compound & space group & functional & SOC-corrected r2SCAN band gap [eV] \\
\hline
BaZnPF & P4/nmm & r2SCAN with spin–orbit coupling & 0.70 \\
Rb2TlNbS4 & I-4 & r2SCAN with spin–orbit coupling & 1.74 \\
NaAu2F7 & C2/c & r2SCAN with spin–orbit coupling & 2.42 \\
KGe3AsP2 & Pmc21 & r2SCAN with spin–orbit coupling & 1.23 \\
calcium metavanadate & P-31m & r2SCAN with spin–orbit coupling & 2.03 \\
LiH2PO3 & Pna21 & r2SCAN with spin–orbit coupling & 7.77 \\
Hf(O2)(SO4) & Pnma & r2SCAN with spin–orbit coupling & 3.56 \\
C6H8N4 & Pna21 & r2SCAN with spin–orbit coupling & 1.43 \\